| Compound | Symmetry | System | Functional | Remark | Result |
|---|---|---|---|---|---|
| Sn$_{3}$PbO$_{4}$ | - | point defect V$_\text{Sn}^{0}$ (site 2 of 2) in a sheet, 32-atom supercell, elemental reference states | PBE+D3(BJ) | doubtful: it includes the strain energy of another functional's geometry | defect formation energy 2.98 eV |
| CrPtTe$_{2}$ | No. 164 | - | HSEsol | - | net moment 0.93 μB/atom |
| RbKSeBr$_{3}$Cl$_{3}$ | No. 160 | - | SevenNet-l3i5 (machine-learned potential) | doubtful: it includes the strain energy of another functional's geometry | energy of mixing from K2SeBr3Cl3 and Rb2SeBr3Cl3 in the R-3m structure 0.847 meV/atom |
| AlGa$_{3}$H$_{12}$ | No. 166 | - | AM05 | - | highest zone-centre vibration of the computed cell 1723 cm⁻¹; energy of mixing from AlH3 and GaH3 in the Fd-3m structure 7.464 meV/atom |
| Zn$_{5}$S$_{4}$Te | No. 119 | - | HSE | - | computed smallest direct gap 2.257 eV |
| (110) HfTiO$_{4}$ surface | No. 109 | 9.4 Å thick | GGA-PBE | - | ionization energy 7.55 eV |
| hexagonal GaN | - | point defect V$_\text{N}^{0}$, +2% biaxial (0001) strain, 36-atom supercell, Ga-rich conditions | GGA-PBEsol | - | defect formation energy 2.71 eV |
| InGa3AlSb5 | Imm2 | neutral Ga vacancy (site 1 of 3), 30-atom cell, from the pure elements | GGA-PBE | - | defect formation energy 2.23 eV |
| LaPt$_{2}$Si$_{2}$ | No. 67 | point defect In$_\text{Si}$ (5-fold site), 1/12 substitution | rev-vdW-DF2 | doubtful: it includes the strain energy of another functional's geometry | substitution energy 0.80 eV |
| Bi$_{4}$Sb$_{2}$Se$_{6}$Te$_{3}$ | - | 2D sheet | PBE+D3 | doubtful: it includes the strain energy of another functional's geometry | energy of mixing from Bi2Se2Te and Sb2Se2Te as such sheets -2.036 meV/atom |
| AlInN$_{2}$ | No. 115 | - | PW91 | - | highest zone-centre vibration of the computed cell 634.2 cm⁻¹ |
| Li3NbTe2S2 | Cmm2 | - | PET-OMAD-S (machine-learned potential) | - | transverse speed of sound in a polycrystal 1.220 km/s; elastic Debye temperature 130.0 K |